Crystal; Space group; System; Functional; Result
Sc3MnRh4; P4/mmm; -; r2SCAN meta-GGA; states at the Fermi level 0.25 per eV per atom
CdMnBr₄; #166; -; HSE06 hybrid DFT; sizes of the largest moments within atomic spheres (Mn) 4.58 μB
MnPtSe₄; #12; -; r²SCAN+rVV10; "bulk over shear modulus 1.72; longitudinal sound speed 3.07 km/s; transverse sound speed 1.76 km/s; mean sound speed 1.95 km/s; Debye temperature 210 K; minimum lattice thermal conductivity 0.48 W/(m K)"
Sr₃InGaSi₂; #44; -; r2SCAN meta-GGA; "elastic constant (C44) 26.7 GPa; elastic constant (C55) 30.6 GPa; elastic constant (C66) 35.3 GPa"
BaIrPdGa2; P4/nmm; 193Ir Mössbauer spectrum; r2SCAN meta-GGA; isomer shift against Ir metal (Ir) 0.86 mm/s
Y₂Pt₃GaSi₄; #115; -; r2SCAN meta-GGA; "reflectance (450 nm) 47 %; reflectance (550 nm) 44 %; reflectance (633 nm) 48 %; reflectance (650 nm) 48 %"
CaB2O4; Cc; -; r2SCAN meta-GGA; "electron density of states mass 6.4 m_e; effective density of conduction states at 300 K 4.1e+20 per cm³; distance to the next conduction band 0.05 eV; hole mass 4.8 m_e; hole density of states mass 5.0 m_e; effective density of valence states at 300 K 2.8e+20 per cm³"
Ag₂TiSiO₅; #129; -; r2SCAN meta-GGA; "bulk over shear modulus 5.16; longitudinal sound speed 5.40 km/s; transverse sound speed 2.12 km/s; mean sound speed 2.40 km/s; Debye temperature 306 K; minimum lattice thermal conductivity 0.98 W/(m K)"
TiRuRhZn; #216; -; r2SCAN meta-GGA; "mean Bader basin volume (Ti) 9.0 Å³; mean Bader basin volume (Ru) 17.7 Å³; mean Bader basin volume (Rh) 17.6 Å³; mean Bader basin volume (Zn) 11.1 Å³"
GaSBr; #29; -; r²SCAN with spin–orbit coupling; "valence spin splitting 240 meV; conduction spin splitting 0.00 meV; conduction spin splitting coefficient α 0.06 eV Å"
CsAcHgTe₃; #63; -; r²SCAN+rVV10; volume 40.7 Å³ per atom
NpO₂; #225; -; r2SCAN meta-GGA; mean electron effective mass 2.80 electron masses